Computed values

Calculations on VNb3Ta2N6 in P3m1, no. 156 (+1% uniaxial deformation along [1-100]) with PBEsol yield a volume of 10.4 Å³ per atom.
With PBE, we obtain for BaHfPBi in R3m, no. 160 a volume of 29.0 Å³ per atom.